First-principles data

Formula, Symmetry, Case, Theory, Remark, Result
NaLiAu2Ge2, Imm2, (011) surface, r²SCAN, "on the NaAu side of (011), next to Au", r2SCAN activation energy for H2 dissociation from the gas phase 0.72 eV; dissociative chemisorption energy of H2 with fragments on neighbouring sites at the r²SCAN level 0.17 eV; H2 dissociation TS energy (r2SCAN) 0.72 eV
Nd3Se4, I-43d, (211) surface, r²SCAN, "on the first side of (211), with the saddle 0.02 eV below the gas", r2SCAN activation energy for H2 dissociation from the gas phase 0 eV
Li2Sn2S3(0 0 1) slab, "C2/m, no. 12", -, r²SCAN, "on (001), next to S and Sn", r2SCAN activation energy for H2 dissociation from the gas phase 1.012 eV; H2 dissociation TS energy (r2SCAN) 1.01 eV; dissociative chemisorption energy of H2 with fragments on neighbouring sites at the r²SCAN level 0.98 eV
FeWN2(10-13) slab, "P63/mmc, no. 194", -, "the study of a molecule's splitting in DFT (r²SCAN, on a path from the gas that only a learned potential relaxed)", on (10−13), r2SCAN activation energy for H2 dissociation from the gas phase 0 eV
cubic SrVO3, Pm-3m, (001) surface, r²SCAN, "on the SrO side of (001), next to O and Sr", r2SCAN activation energy for H2 dissociation from the gas phase 0.205 eV; dissociation barrier of adsorbed H2 (r2SCAN) 0.31 eV; H2 dissociation TS energy (r2SCAN) 0.21 eV; dissociative chemisorption energy of H2 with fragments on neighbouring sites at the r²SCAN level 0.18 eV
anti-ThCr2Si2-type Gd2BiO2(1 0 1) slab, -, -, r²SCAN, "on (101), next to Bi and Gd", r2SCAN activation energy for H2 dissociation from the gas phase 0.517 eV; dissociation barrier of adsorbed H2 (r2SCAN) 0.62 eV; H2 dissociation TS energy (r2SCAN) 0.52 eV
CdAu2GeTeSe3, Cm, (010) surface, r²SCAN, "on (010), next to Au", r2SCAN activation energy for H2 dissociation from the gas phase 0.68 eV; H2 dissociation TS energy (r2SCAN) 0.68 eV; dissociative chemisorption energy of H2 with fragments on neighbouring sites at the r²SCAN level 0.40 eV
YHf3N4(1 0 1) slab, "C2/m, no. 12", -, r²SCAN, "on (101), next to Hf", r2SCAN activation energy for H2 dissociation from the gas phase 0.355 eV; dissociation barrier of adsorbed H2 (r2SCAN) 0.44 eV; H2 dissociation TS energy (r2SCAN) 0.36 eV; dissociative chemisorption energy of H2 with fragments on neighbouring sites at the r²SCAN level -0.99 eV
magnesium germanium arsenide (MgGeAs2), "I-42d, no. 122", (1 0 2)-oriented surface, r²SCAN, "on (102), nearest to As and Ge", r2SCAN activation energy for H2 dissociation from the gas phase 0.523 eV; dissociation barrier of adsorbed H2 (r2SCAN) 0.63 eV; H2 dissociation TS energy (r2SCAN) 0.52 eV
Sc2Co5B4(1 0 0) slab, "Pbam, no. 55", -, "the study of a molecule's splitting in DFT (r²SCAN, on a path from the gas that only a learned potential relaxed)", on (100), r2SCAN activation energy for H2 dissociation from the gas phase 0 eV
TaMnGe(11-21) slab, "P-62m, no. 189", -, r²SCAN, "on the MnGe side of (11−21), with the saddle 0.69 eV below the gas", r2SCAN activation energy for H2 dissociation from the gas phase 0 eV
Rb3Tl3Bi2, Cmcm, (010) surface, r²SCAN, "on (010), next to Rb and Tl", r2SCAN activation energy for H2 dissociation from the gas phase 0.932 eV; H2 dissociation TS energy (r2SCAN) 0.93 eV
Al2GeTe(1 1 0) slab, "I-42d, no. 122", -, r²SCAN, "on (110), nearest to Al and Ge", r2SCAN activation energy for H2 dissociation from the gas phase 0.664 eV; dissociative chemisorption energy of H2 with fragments on neighbouring sites at the r²SCAN level -0.92 eV; H2 dissociation TS energy (r2SCAN) 0.66 eV
V3N2(11-23) slab, "R-3c, no. 167", -, r²SCAN, "on (11−23), with the saddle 0.50 eV below the gas", r2SCAN activation energy for H2 dissociation from the gas phase 0 eV
ordered Mg0.75Zn0.25Te(1 0 2) slab, "I-42m, no. 121", -, r²SCAN, "on (102), next to Te and Zn", r2SCAN activation energy for H2 dissociation from the gas phase 1.359 eV; dissociation barrier of adsorbed H2 (r2SCAN) 1.46 eV; H2 dissociation TS energy (r2SCAN) 1.36 eV; dissociative chemisorption energy of H2 with fragments on neighbouring sites at the r²SCAN level 1.29 eV
Mg4Ag5In, P4/mmm, (001) surface, r²SCAN, "on the In side of (001), nearest to In", r2SCAN activation energy for H2 dissociation from the gas phase 0.802 eV; dissociative chemisorption energy of H2 with fragments on neighbouring sites at the r²SCAN level 0.38 eV; H2 dissociation TS energy (r2SCAN) 0.80 eV